Relaxed structures from a DFT study of CH2 adsorbed on Si-terminated NiSi2(111) precovered with 7.8 O per nm²

They can include metastable forms and reference structures, such as a clean host or a free molecule. Learned potentials proposed many of the starting structures, and made any amorphous part.

A slab (CH2Ni36O9Si72), relaxed in rev-vdW-DF2 with the first 54 atoms held:
120
Lattice="11.5344 0 0 -5.7672 9.9891 0 0 0 25" pbc="T T F"
Si 0 2.22 6
Si 3.845 2.22 6
Si 7.69 2.22 6
Si -1.922 5.55 6
Si 1.922 5.55 6
Si 5.767 5.55 6
Si -3.845 8.879 6
Si 0 8.879 6
Si 3.845 8.879 6
Ni 1.922 1.11 6.785
Ni 5.767 1.11 6.785
Ni 9.612 1.11 6.785
Ni 0 4.44 6.785
Ni 3.845 4.44 6.785
Ni 7.69 4.44 6.785
Ni -1.922 7.769 6.785
Ni 1.922 7.769 6.785
Ni 5.767 7.769 6.785
Si 0 0 7.57
Si 3.845 0 7.57
Si 7.69 0 7.57
Si -1.922 3.33 7.57
Si 1.922 3.33 7.57
Si 5.767 3.33 7.57
Si -3.845 6.659 7.57
Si 0 6.659 7.57
Si 3.845 6.659 7.57
Si 1.922 1.11 9.139
Si 5.767 1.11 9.139
Si 9.612 1.11 9.139
Si 0 4.44 9.139
Si 3.845 4.44 9.139
Si 7.69 4.44 9.139
Si -1.922 7.769 9.139
Si 1.922 7.769 9.139
Si 5.767 7.769 9.139
Ni 0 0 9.924
Ni 3.845 0 9.924
Ni 7.69 0 9.924
Ni -1.922 3.33 9.924
Ni 1.922 3.33 9.924
Ni 5.767 3.33 9.924
Ni -3.845 6.659 9.924
Ni 0 6.659 9.924
Ni 3.845 6.659 9.924
Si 0 2.22 10.709
Si 3.845 2.22 10.709
Si 7.69 2.22 10.709
Si -1.922 5.55 10.709
Si 1.922 5.55 10.709
Si 5.767 5.55 10.709
Si -3.845 8.879 10.709
Si 0 8.879 10.709
Si 3.845 8.879 10.709
Si -1.901 3.332 12.269
Si 1.905 3.339 12.29
Si 5.776 3.304 12.273
Si -3.788 6.647 12.28
Si 0.033 6.674 12.275
Si 3.854 6.659 12.286
Si -1.939 9.955 12.294
Si 1.924 9.975 12.299
Si 5.76 9.968 12.297
Ni -0.007 2.211 13.04
Ni 3.823 2.181 12.995
Ni 7.705 2.222 13.011
Ni 5.832 5.559 12.983
Ni -1.832 5.533 13.075
Ni 1.915 5.577 13.135
Ni -3.878 8.844 13.078
Ni -0.006 8.881 13.079
Ni 3.845 8.853 13.079
Si 3.916 4.42 13.643
Si 7.721 4.438 13.832
Si 1.926 1.099 13.891
Si 5.751 1.14 13.882
Si 9.608 1.114 13.893
Si -1.92 7.765 13.897
Si 0.046 4.376 14.031
Si 5.718 7.711 14.008
Si 1.891 7.805 14.014
Si 0.059 2.216 15.45
Si 7.675 2.224 15.377
Si -1.792 5.482 15.432
Si 5.75 5.501 15.405
Si -3.944 8.785 15.439
Si 3.83 2.257 15.481
Si 1.822 5.662 15.548
Si -0.081 8.917 15.499
Si 3.736 8.884 15.493
Ni 3.759 4.491 15.816
Ni 1.969 1.025 16.115
Ni 9.691 1.112 16.113
Ni 5.764 1.194 16.142
Ni 7.747 4.498 16.064
Ni -2.052 7.689 16.204
Ni 5.568 7.77 16.356
Ni 1.814 7.886 16.39
Ni 0.012 4.36 16.477
Si -1.943 9.905 16.925
Si 11.514 0.001 16.971
Si 3.719 6.49 17.033
Si -0.127 6.684 17.043
Si 9.35 3.333 17.227
Si -3.677 6.459 17.288
O 2.009 9.322 17.825
O 1.122 0.572 17.931
Si 7.395 0.891 17.851
O 1.412 3.828 17.909
Si 2.993 4.057 17.929
O 6.532 7.11 17.924
O 8.835 1.842 17.951
C 8.301 4.727 18.132
Si 4.982 1.685 18.309
O 3.489 5.61 18.441
O 4.055 0.308 18.53
O 4.059 3 18.672
H -2.358 5.149 18.67
H 7.541 4.385 18.847
O 6.434 1.531 19.095

A slab (CH2Ni36O9Si72), relaxed in rev-vdW-DF2 with the first 54 atoms held:
120
Lattice="11.5344 0 0 -5.7672 9.9891 0 0 0 25" pbc="T T F"
Si 0 2.22 6
Si 3.845 2.22 6
Si 7.69 2.22 6
Si -1.922 5.55 6
Si 1.922 5.55 6
Si 5.767 5.55 6
Si -3.845 8.879 6
Si 0 8.879 6
Si 3.845 8.879 6
Ni 1.922 1.11 6.785
Ni 5.767 1.11 6.785
Ni 9.612 1.11 6.785
Ni 0 4.44 6.785
Ni 3.845 4.44 6.785
Ni 7.69 4.44 6.785
Ni -1.922 7.769 6.785
Ni 1.922 7.769 6.785
Ni 5.767 7.769 6.785
Si 0 0 7.57
Si 3.845 0 7.57
Si 7.69 0 7.57
Si -1.922 3.33 7.57
Si 1.922 3.33 7.57
Si 5.767 3.33 7.57
Si -3.845 6.659 7.57
Si 0 6.659 7.57
Si 3.845 6.659 7.57
Si 1.922 1.11 9.139
Si 5.767 1.11 9.139
Si 9.612 1.11 9.139
Si 0 4.44 9.139
Si 3.845 4.44 9.139
Si 7.69 4.44 9.139
Si -1.922 7.769 9.139
Si 1.922 7.769 9.139
Si 5.767 7.769 9.139
Ni 0 0 9.924
Ni 3.845 0 9.924
Ni 7.69 0 9.924
Ni -1.922 3.33 9.924
Ni 1.922 3.33 9.924
Ni 5.767 3.33 9.924
Ni -3.845 6.659 9.924
Ni 0 6.659 9.924
Ni 3.845 6.659 9.924
Si 0 2.22 10.709
Si 3.845 2.22 10.709
Si 7.69 2.22 10.709
Si -1.922 5.55 10.709
Si 1.922 5.55 10.709
Si 5.767 5.55 10.709
Si -3.845 8.879 10.709
Si 0 8.879 10.709
Si 3.845 8.879 10.709
Si 0.009 0.009 12.287
Si 5.795 3.301 12.264
Si -1.892 3.366 12.296
Si 1.897 3.362 12.291
Si -3.762 6.638 12.301
Si 0.063 6.649 12.3
Si 3.869 6.645 12.305
Si -1.925 9.968 12.253
Si 1.915 9.987 12.261
Ni 3.822 2.171 12.991
Ni 7.717 2.207 12.986
Ni 5.863 5.528 13.047
Ni -3.833 8.877 13.022
Ni 3.823 8.892 13.023
Ni -0.008 2.232 13.064
Ni -1.813 5.553 13.133
Ni -0.019 8.88 13.054
Ni 1.962 5.575 13.266
Si 3.98 4.388 13.645
Si 5.761 7.761 13.732
Si 5.753 1.137 13.799
Si 9.623 1.118 13.849
Si 7.756 4.428 13.844
Si 1.889 1.085 13.918
Si -1.916 7.792 13.941
Si 1.876 7.901 13.996
Si 0.054 4.406 14.098
Si 7.72 2.237 15.318
Si 3.671 2.221 15.412
Si -3.944 8.791 15.373
Si 3.845 8.864 15.371
Si 0.046 2.28 15.518
Si -1.821 5.656 15.536
Si -0.054 9.04 15.466
Ni 3.05 4.398 15.615
Si 1.682 6.062 15.663
Si 5.038 5.37 15.873
Ni 5.708 1.313 16.045
Ni 5.682 7.52 15.962
Ni 9.701 1.03 16.064
Ni 7.869 4.476 16.116
Ni 1.867 0.973 16.212
Ni -1.956 7.923 16.269
Ni 0.013 4.523 16.515
Ni 1.89 8.176 16.453
Si 7.62 6.664 16.822
O 5.947 4.348 16.926
Si 3.92 0.157 16.95
Si 9.542 3.212 16.988
Si -0.082 6.88 17.158
Si 5.363 9.501 17.312
Si 5.356 2.896 17.644
Si 3.782 7.341 17.555
O 0.851 0.365 17.806
Si 7.414 1.163 17.787
O 8.996 1.838 17.92
Si 2.888 4.512 17.877
O 1.676 9.574 17.965
O 1.326 4.237 18.084
C -2.93 7.489 18.109
O 4.539 8.555 18.436
O 4.009 3.395 18.451
O 3.496 5.989 18.46
H -3.368 8.375 18.585
O 6.508 2.273 18.677
H -2.309 6.901 18.796

A slab (CH2Ni36O9Si72), relaxed in rev-vdW-DF2 with the first 54 atoms held:
120
Lattice="11.5344 0 0 -5.7672 9.9891 0 0 0 25" pbc="T T F"
Si 0 2.22 6
Si 3.845 2.22 6
Si 7.69 2.22 6
Si -1.922 5.55 6
Si 1.922 5.55 6
Si 5.767 5.55 6
Si -3.845 8.879 6
Si 0 8.879 6
Si 3.845 8.879 6
Ni 1.922 1.11 6.785
Ni 5.767 1.11 6.785
Ni 9.612 1.11 6.785
Ni 0 4.44 6.785
Ni 3.845 4.44 6.785
Ni 7.69 4.44 6.785
Ni -1.922 7.769 6.785
Ni 1.922 7.769 6.785
Ni 5.767 7.769 6.785
Si 0 0 7.57
Si 3.845 0 7.57
Si 7.69 0 7.57
Si -1.922 3.33 7.57
Si 1.922 3.33 7.57
Si 5.767 3.33 7.57
Si -3.845 6.659 7.57
Si 0 6.659 7.57
Si 3.845 6.659 7.57
Si 1.922 1.11 9.139
Si 5.767 1.11 9.139
Si 9.612 1.11 9.139
Si 0 4.44 9.139
Si 3.845 4.44 9.139
Si 7.69 4.44 9.139
Si -1.922 7.769 9.139
Si 1.922 7.769 9.139
Si 5.767 7.769 9.139
Ni 0 0 9.924
Ni 3.845 0 9.924
Ni 7.69 0 9.924
Ni -1.922 3.33 9.924
Ni 1.922 3.33 9.924
Ni 5.767 3.33 9.924
Ni -3.845 6.659 9.924
Ni 0 6.659 9.924
Ni 3.845 6.659 9.924
Si 0 2.22 10.709
Si 3.845 2.22 10.709
Si 7.69 2.22 10.709
Si -1.922 5.55 10.709
Si 1.922 5.55 10.709
Si 5.767 5.55 10.709
Si -3.845 8.879 10.709
Si 0 8.879 10.709
Si 3.845 8.879 10.709
Si -1.908 3.337 12.274
Si 1.905 3.345 12.292
Si 5.779 3.308 12.275
Si -3.774 6.646 12.291
Si 0.028 6.67 12.276
Si 3.865 6.657 12.279
Si -5.757 9.975 12.306
Si -1.932 9.954 12.293
Si 1.917 9.978 12.287
Ni -0.014 2.226 13.049
Ni 3.825 2.177 12.999
Ni 7.701 2.216 13.011
Ni 5.841 5.559 12.99
Ni 3.84 8.864 13.035
Ni -1.84 5.536 13.099
Ni 1.922 5.586 13.113
Ni -3.847 8.839 13.102
Ni -0.007 8.88 13.072
Si 3.899 4.42 13.645
Si 1.915 1.116 13.89
Si 5.753 1.13 13.882
Si 9.608 1.099 13.887
Si 7.728 4.424 13.865
Si 5.724 7.728 13.926
Si -1.893 7.759 13.957
Si 1.9 7.81 14.008
Si 0.044 4.399 14.07
Si 7.707 2.192 15.37
Si 5.819 5.503 15.391
Si 3.76 8.843 15.446
Si 0.016 2.227 15.475
Si 3.812 2.252 15.471
Si -1.818 5.541 15.476
Si 1.948 5.611 15.512
Si -3.924 8.83 15.457
Si -0.021 8.937 15.48
Ni 3.866 4.47 15.835
Ni 9.713 1.039 16.11
Ni 1.923 1.059 16.123
Ni 7.791 4.411 16.13
Ni 5.781 1.217 16.152
Ni 5.68 7.705 16.24
Ni -2.058 7.764 16.267
Ni 1.85 7.835 16.382
Ni 0.066 4.427 16.487
Si 3.826 0.005 16.908
Si 7.548 6.62 17.009
Si 9.431 3.197 17.113
Si 3.839 6.512 17.052
Si 5.73 9.854 17.059
Si 0.011 6.662 17.157
O 2.018 9.304 17.823
O 1.111 0.587 17.916
Si 7.415 0.872 17.88
O 1.478 3.907 17.914
Si 3.067 4.106 17.945
O 8.85 1.828 17.995
O -1.173 7.296 18.035
C 7.82 5.141 18.081
Si 5.009 1.701 18.334
O 4.026 0.364 18.519
O 3.57 5.649 18.47
O 4.117 3.039 18.698
H 6.978 4.744 18.662
H -2.788 5.203 18.671
O 6.448 1.498 19.124

A slab (Ni36O9Si72), relaxed in rev-vdW-DF2 with the first 54 atoms held:
117
Lattice="11.5344 0 0 -5.7672 9.9891 0 0 0 25" pbc="T T F"
Si 0 2.22 6
Si 3.845 2.22 6
Si 7.69 2.22 6
Si -1.922 5.55 6
Si 1.922 5.55 6
Si 5.767 5.55 6
Si -3.845 8.879 6
Si 0 8.879 6
Si 3.845 8.879 6
Ni 1.922 1.11 6.785
Ni 5.767 1.11 6.785
Ni 9.612 1.11 6.785
Ni 0 4.44 6.785
Ni 3.845 4.44 6.785
Ni 7.69 4.44 6.785
Ni -1.922 7.769 6.785
Ni 1.922 7.769 6.785
Ni 5.767 7.769 6.785
Si 0 0 7.57
Si 3.845 0 7.57
Si 7.69 0 7.57
Si -1.922 3.33 7.57
Si 1.922 3.33 7.57
Si 5.767 3.33 7.57
Si -3.845 6.659 7.57
Si 0 6.659 7.57
Si 3.845 6.659 7.57
Si 1.922 1.11 9.139
Si 5.767 1.11 9.139
Si 9.612 1.11 9.139
Si 0 4.44 9.139
Si 3.845 4.44 9.139
Si 7.69 4.44 9.139
Si -1.922 7.769 9.139
Si 1.922 7.769 9.139
Si 5.767 7.769 9.139
Ni 0 0 9.924
Ni 3.845 0 9.924
Ni 7.69 0 9.924
Ni -1.922 3.33 9.924
Ni 1.922 3.33 9.924
Ni 5.767 3.33 9.924
Ni -3.845 6.659 9.924
Ni 0 6.659 9.924
Ni 3.845 6.659 9.924
Si 0 2.22 10.709
Si 3.845 2.22 10.709
Si 7.69 2.22 10.709
Si -1.922 5.55 10.709
Si 1.922 5.55 10.709
Si 5.767 5.55 10.709
Si -3.845 8.879 10.709
Si 0 8.879 10.709
Si 3.845 8.879 10.709
Si 7.703 0.004 12.261
Si 5.792 3.297 12.264
Si -1.894 3.364 12.295
Si 1.895 3.361 12.297
Si -3.772 6.636 12.304
Si 0.069 6.65 12.295
Si 3.868 6.642 12.308
Si -5.759 9.987 12.293
Si -1.927 9.968 12.255
Ni 3.819 2.171 12.995
Ni 7.719 2.215 13.002
Ni 5.852 5.519 13.017
Ni -3.836 8.873 13.027
Ni 0.005 8.89 13.029
Ni 3.833 8.879 13.046
Ni -0.008 2.227 13.059
Ni -1.814 5.55 13.105
Ni 1.954 5.573 13.277
Si 3.983 4.39 13.658
Si 5.755 1.139 13.806
Si 5.771 7.734 13.792
Si 1.882 1.08 13.928
Si 9.626 1.115 13.863
Si 7.747 4.454 13.876
Si -1.9 7.793 13.874
Si 1.88 7.9 14.009
Si 0.041 4.405 14.094
Si 7.704 2.242 15.339
Si 3.654 2.219 15.421
Si -3.947 8.788 15.408
Si 3.847 8.862 15.403
Si -0.042 9.036 15.437
Si 0.016 2.284 15.515
Si -1.839 5.634 15.512
Ni 3.054 4.409 15.624
Si 1.666 6.061 15.69
Si 5.066 5.376 15.907
Ni 5.693 7.524 16.035
Ni 9.68 1.033 16.078
Ni 5.68 1.3 16.054
Ni 7.839 4.492 16.139
Ni -1.95 7.888 16.144
Ni 1.837 0.99 16.219
Ni -0.002 4.517 16.509
Ni 1.878 8.171 16.47
Si 3.881 0.099 16.915
Si -3.819 6.711 16.861
Si 9.508 3.225 17.015
O 5.934 4.334 16.956
Si -0.151 6.871 17.14
Si 5.372 9.488 17.353
Si 3.771 7.351 17.589
Si 5.339 2.882 17.66
O 0.825 0.411 17.822
Si 7.402 1.156 17.795
O 8.981 1.829 17.937
Si 2.885 4.515 17.889
O 1.655 9.565 17.959
O 1.321 4.239 18.073
O 3.99 3.385 18.462
O 3.487 5.99 18.48
O 4.516 8.569 18.477
O 6.486 2.249 18.692
